Computed values

| Formula | Space group | Method | Atomic volume [Å3/atom] |
|---|---|---|---|
| PbPa2C | P63/mmc, no. 194 | r2SCAN meta-GGA | 21.6 |